DFT results

compound; space group; case; theory; (1/ρ)(dρ/dT) of the phonon-limited resistivity at room temperature in r2SCAN with any SOC correction [% per K]
ThCaH4; P4/mmm; spin-orbit: if heavy; Ziman's formula (on r2SCAN's electron-phonon coupling, with PBEsol's spin-orbit correction); 0.424
BaK2Te; I4/mmm; spin-orbit: if heavy; Ziman's formula (on r2SCAN's electron-phonon coupling, with PBEsol's spin-orbit correction); 0.338
Zn4Au3Rb3; P-3m1; spin-orbit: if heavy; Ziman's formula (on r2SCAN's electron-phonon coupling, with PBEsol's spin-orbit correction); 0.343
Hf2TaBe2Ge2; Immm; spin-orbit: if heavy; Ziman's formula (on r2SCAN's electron-phonon coupling, with PBEsol's spin-orbit correction); 0.385
ordered Hf0.5Ti0.5N; R-3m; -; Ziman's formula (on r2SCAN's electron-phonon coupling, with PBEsol's spin-orbit correction); 0.411
SnHf3N; Cmcm; spin-orbit: if heavy; Ziman's formula (on r2SCAN's electron-phonon coupling, with PBEsol's spin-orbit correction); 0.361
TaHfN; P3m1; spin-orbit: if heavy; Ziman's formula (on r2SCAN's electron-phonon coupling, with PBEsol's spin-orbit correction); 0.416
LaTh4GaAs4; I4/m; spin-orbit: if heavy; Ziman's formula (on r2SCAN's electron-phonon coupling, with PBEsol's spin-orbit correction); 0.354
Pt2SbTe2; P63/mmc; spin-orbit: if heavy; Ziman's formula (on r2SCAN's electron-phonon coupling, with PBEsol's spin-orbit correction); 0.348
Al2Pd5Hf; I4/mmm; spin-orbit: if heavy; Ziman's formula (on r2SCAN's electron-phonon coupling, with PBEsol's spin-orbit correction); 0.360
AsTeSe4; C2/m; -; Ziman's formula (on r2SCAN's electron-phonon coupling, with PBEsol's spin-orbit correction); 0.344
TaNbWMo; F-43m; spin-orbit: if heavy; Ziman's formula (on r2SCAN's electron-phonon coupling, with PBEsol's spin-orbit correction); 0.370
TaMo; Cmmm; -; Ziman's formula (on r2SCAN's electron-phonon coupling, with PBEsol's spin-orbit correction); 0.369
TaSn2; P6222; spin-orbit: if heavy; Ziman's formula (on r2SCAN's electron-phonon coupling, with PBEsol's spin-orbit correction); 0.349
HfMg2N2; R-3m; spin-orbit: if heavy; Ziman's formula (on r2SCAN's electron-phonon coupling, with PBEsol's spin-orbit correction); 0.445
Zr3C2Bi; P63/mmc; spin-orbit: if heavy; Ziman's formula (on r2SCAN's electron-phonon coupling, with PBEsol's spin-orbit correction); 0.376
tetragonal WSi2; -; spin-orbit: if heavy; Ziman's formula (on r2SCAN's electron-phonon coupling, with PBEsol's spin-orbit correction); 0.415
ordered Hf2In0.5Ga0.5C; R3m; -; Ziman's formula (on r2SCAN's electron-phonon coupling, with PBEsol's spin-orbit correction); 0.346
Hf4KN5; R-3m; spin-orbit: if heavy; Ziman's formula (on r2SCAN's electron-phonon coupling, with PBEsol's spin-orbit correction); 0.408
Pd8Hf; I4/mmm; -; Ziman's formula (on r2SCAN's electron-phonon coupling, with PBEsol's spin-orbit correction); 0.354
Hf3C2N; P-3m1; spin-orbit: if heavy; Ziman's formula (on r2SCAN's electron-phonon coupling, with PBEsol's spin-orbit correction); 0.480
Zn2AuRb; R3m; spin-orbit: if heavy; Ziman's formula (on r2SCAN's electron-phonon coupling, with PBEsol's spin-orbit correction); 0.343
MoTaN; P4/nmm; spin-orbit: if heavy; Ziman's formula (on r2SCAN's electron-phonon coupling, with PBEsol's spin-orbit correction); 0.387
ordered Ta0.5Nb0.5C; P63/mmc; spin-orbit: if heavy; Ziman's formula (on r2SCAN's electron-phonon coupling, with PBEsol's spin-orbit correction); 0.445
ordered Ta0.75Nb0.25C; Pm-3m; spin-orbit: if heavy; Ziman's formula (on r2SCAN's electron-phonon coupling, with PBEsol's spin-orbit correction); 0.391
Rh2ThLi; P4/mmm; spin-orbit: if heavy; Ziman's formula (on r2SCAN's electron-phonon coupling, with PBEsol's spin-orbit correction); 0.349
HfLuN2; P4/mmm; spin-orbit: if heavy; Ziman's formula (on r2SCAN's electron-phonon coupling, with PBEsol's spin-orbit correction); 0.430
Na4AgAu; P4/mcc; spin-orbit: if heavy; Ziman's formula (on r2SCAN's electron-phonon coupling, with PBEsol's spin-orbit correction); 0.345
AlTcReB2; Cmcm; spin-orbit: if heavy; Ziman's formula (on r2SCAN's electron-phonon coupling, with PBEsol's spin-orbit correction); 0.384
GeSbTe3; R3m; -; Ziman's formula (on r2SCAN's electron-phonon coupling, with PBEsol's spin-orbit correction); 0.341
TiP-type HfP; P63/mmc; spin-orbit: if heavy; Ziman's formula (on r2SCAN's electron-phonon coupling, with PBEsol's spin-orbit correction); 0.374
SnLu2C; R-3m; spin-orbit: if heavy; Ziman's formula (on r2SCAN's electron-phonon coupling, with PBEsol's spin-orbit correction); 0.341